Simulation summary

We ran TASK on O vacancy near the amorphous ZrO2/amorphous Al2O3 interface (in the amorphous Al2O3, 0.1 Å away from interface 1) (remark: one site in one model; includes a wider rearrangement of the stack; a lower structure may be missing; the same calculation in HSE06 missed its lab check) and found that its (+2/0) charge transition level above the VBM of amorphous ZrO2 is 3.66 eV.
We ran DFT-HSE06 on O interstitial near the amorphous ZrO2/amorphous SiO2 interface (depth of 0.6 Å in amorphous ZrO2 from interface 1, 2 O neighbor(s) in charge state +2, 2 Si and 1 Zr neighbor(s) in charge state -2) (remark: one site in one model; a metastable level; includes a wider rearrangement of the stack; the defect moves or rebonds away from this site; not converged with the cell's size; an unsure charge correction; its depth differs with its charge; this method missed its lab check) and found that its (-1/-2) charge transition level above the VBM of amorphous ZrO2 is 0.84 eV, its E_CBM(a-ZrO2) − ε(-1/-2) is 4.23 eV, its (-1/-2) charge transition level above the VBM of amorphous SiO2 is 1.60 eV and its E_CBM(a-SiO2) − ε(-1/-2) is 5.87 eV.